Calculated properties

compound, symmetry, system, functional, remark, result
ThSiS, I4/mmm, "wavelength: 633, thickness: 10", r2SCAN+rVV10, -, C* value in CIELAB colour space 1; flat-surface solar absorptance 53 %; visible light transmittance of a film 10 nm thick 39 %; spectral width of the hyperbolic region 0.81 eV; reflectance contrast between polarisations at 633 nm 6 points
Na3PO4, Pnma, -, r²SCAN, -, clamped-ion dielectric permittivity ε(∞) 2.24; wavenumber of the softest optical phonon 57 cm⁻¹; top of the phonon spectrum at Γ with the LO–TO correction applied 1132 cm⁻¹; 1/ε∞ − 1/ε_0 0.303
MgZnSbN3, P21, -, r2SCAN+rVV10, -, formation enthalpy -0.30 eV atom⁻¹
BBeW₂, "Amm2, orthorhombic", -, r²SCAN, -, crystallographic density Dx 14.90 g/cc; E_compound − E_competing phases -52 meV atom⁻¹; crystal binding energy relative to isolated atoms 6.86 eV atom⁻¹; D(EF) 0.37 per eV per atom
AlCl₆Cs₂Li, "Fm-3m, cubic", -, HSE06, -, magnetic moment 0.00 μB/atom
Ag₃O, "P-3m1, trigonal", -, r²SCAN, the magnetic order is undecided, maximum local magnetic moment 0.26 μB; saturation magnetisation μ_0M_s 0.06 T; absolute DOS spin polarization at EF 65 %; energy by which FM order is favored over the best competing order 0.0 meV per magnetic atom
Br₂ClI, "P2₁/m, monoclinic", -, rev-vdW-DF2, -, magnetic moment 0.00 μB/atom
Ac₃As₃PbTh, "Pm-3m, cubic", -, r²SCAN, -, crystallographic density Dx 8.40 g/cc; E_compound − E_competing phases 143 meV atom⁻¹; crystal binding energy relative to isolated atoms 4.83 eV atom⁻¹; D(EF) 0.30 per eV per atom
Cd₃Cl₆S₈Ti₄, "P-3, trigonal", -, r2SCAN+D4, -, crystallographic density Dx 3.38 g/cc; E_compound − E_competing phases 17 meV atom⁻¹
Bi₃KTeTi₃, "Fmm2, orthorhombic", -, r²SCAN, -, crystallographic density Dx 7.36 g/cc; E_compound − E_competing phases 6 meV atom⁻¹; crystal binding energy relative to isolated atoms 3.51 eV atom⁻¹; D(EF) 0.38 per eV per atom
La₄Th, "R-3m, rhombohedral", -, r2SCAN+rVV10, -, average volume per atom 34.6 Å^3/atom
Ba₄Hf₃O₁₂Po, "I4/m, tetragonal", -, r²SCAN, -, maximum eigenvalue of the hole effective-mass tensor 5.77 m_0; hole DOS mass 1.99 m_0; energy separation between the highest and second-highest valence bands at the VBM k-point 1.55 eV; minimum splitting between the top two valence bands near the VBM 1.35 eV; depth of the highest opposite-spin valence state below the valence band maximum 0.00 eV
lithium aluminum tetrafluoride, "Cmmm, orthorhombic", -, r2SCAN+rVV10, -, crystallographic density Dx 3.19 g/cc; E_compound − E_competing phases 26 meV atom⁻¹; crystal binding energy relative to isolated atoms 5.14 eV atom⁻¹
BaNb₄O₁₀, "Pmm2, orthorhombic", -, r²SCAN, -, formation enthalpy -2.92 eV atom⁻¹
O₁₉Sr₇W₄, "C2/c, monoclinic", -, r²SCAN, -, static dielectric constant ε0 30.4
NbTcZr, "I4mm, tetragonal", -, r²SCAN, -, crystallographic density Dx 8.70 g/cc; E_compound − E_competing phases 9 meV atom⁻¹; crystal binding energy relative to isolated atoms 6.43 eV atom⁻¹; D(EF) 0.71 per eV per atom